Computed values

At the r2SCAN meta-GGA level, dissolved Pd in RuTi [Pm-3m] (rich limits set by the pure elements or spontaneous vacancies, ignoring other compounds) (remark: this method missed its lab check; may not be converged with the cell's size; this route is in doubt) shows a Q (V_Ti mechanism, equilibrium, Ru-rich, from the most stable site) of 4.99 eV and a Ti-rich equilibrium activation enthalpy of diffusion via V_Ti, with its most stable site as the zero of energy of 9.84 eV.